First-principles data

DFT-HSE06 predicts that KRbCdZn2Se4 (Cm) (on the lattice of KRbMgZn2Se4) has a calculated minimum vertical band gap of 2.339 eV.
DFT-HSE06 predicts that trigonal SrCa2Se3 (P-3m1, No. 164) has a calculated minimum vertical band gap of 3.915 eV.
HISS+SOC gives Ga5Al3TeSe7 (P3m1) (-2.25% biaxial strain in the (0001) plane, other dimensions held) a calculated minimum vertical band gap of 1.414 eV.
PBE0 gives Ca2BN2I (R-3m) a calculated minimum vertical band gap of 4.919 eV.